We ran PET-OMAD-S (machine-learned potential) on BeHgMgS3 in Imm2, orthorhombic ((001)-plane biaxial strain: -3%) and found that its min. optical phonon freq. at Γ (imag. as negative) is 20.10 1/cm. When CaPbSe2 in R-3m is calculated with PET-MAD-S 1.6 (machine-learned potential), the Hill shear modulus is 30.67 GPa, the VRH-averaged elastic modulus E is 76.21 GPa, the elastic constant C11 is 85.65 GPa, the elastic constant C12 is 25.43 GPa, the elastic constant C13 is 34.96 GPa and the elastic constant C33 is 82.27 GPa. When NaSrCdBi in F-43m is calculated with vdW-DF2, the bulk modulus B0 is 23 GPa. When Au3Ga3SSe5 in Cm, monoclinic is calculated with rVV10, the average volume per atom is 25.7 Å^3/atom.